Simulation summary

Within DFT-HSE06, monoclinic Ba3ZnNi2O6 (space group No. 5) is found to have a Hill-averaged shear modulus GH of 35.49 GPa, a Young's modulus (Voigt–Reuss–Hill average) of 94.21 GPa, a largest local magnetic moment (spin contribution) of 1.659 μ_B, a ΔE_mix vs. P3121 BaZnO2 and P3121 BaNiO2 of 2.514 meV atom⁻¹, a Poisson's ratio (Hill) of 0.327 and a polycrystalline longitudinal sound velocity of 4.911 km/s.